Compound	System	Theory	Formation enthalpy [eV atom⁻¹]
ordered Sn₀.₅Ge₀.₅As₂Se₄	sheet	PBEsol	-0.2